{"compound": "ordered In₀.₅Ga₀.₅P₀.₅Sb₀.₅", "space_group": "I2₁2₁2₁", "system": "Ga_In×, 32-atom cell", "method": "r2SCAN meta-GGA", "mean radial displacement of the defect's first coordination shell (positive outward) [Å]": -0.132, "maximum host-atom displacement Δr_max [Å]": 0.145}
{"compound": "ClCrO", "space_group": "Pmmn", "system": "isolated sheet, 2 layers", "method": "HSE06 hybrid DFT", "net magnetization [μ_B/atom]": 1.00}
{"compound": "ZnMoO4", "space_group": "P2/c", "system": "Ti substituting for Zn, 1 in 4", "method": "BEEF-vdW", "remark": "doubtful: it includes the strain energy of another functional's geometry", "ΔE_sub [eV]": -2.83}
{"compound": "Sc2Pt5Zn", "space_group": "Pbam", "system": "(100) surface, 8.3 Å film", "method": "r2SCAN meta-GGA", "mean density of states in a window of roughly ±0.2 eV centred on EF [states/eV per atom]": 0.351}
{"compound": "CrIn₂O₈Te", "space_group": "Cmmm", "system": "(010)-oriented surface, 10.3 Å film", "method": "r2SCAN+rVV10", "CBM depth below vacuum [eV]": 6.63}
{"compound": "CaCu₂O₂", "space_group": "I4₁/amd", "method": "DFT (PBEsol)", "ΔHf [eV per atom]": -1.39}
{"compound": "FePt₂Zr₅", "space_group": "Pbam", "method": "PET-OMat-S (machine-learned potential)", "G_VRH [GPa]": 23.98, "Hill-averaged Young's modulus [GPa]": 67.55, "Poisson's ratio (Voigt–Reuss–Hill average)": 0.408, "longitudinal sound velocity vl (polycrystalline) [km s⁻¹]": 4.046, "vt (polycrystal) [km s⁻¹]": 1.593, "θD from the mean sound velocity [K]": 198.6}
{"compound": "AuBa₃", "space_group": "Cmcm", "system": "Hᵢ×, 24-atom cell", "method": "DFT (PBEsol)", "mean density of states in a window of roughly ±0.4 eV centred on EF [states/eV per atom]": 1.135}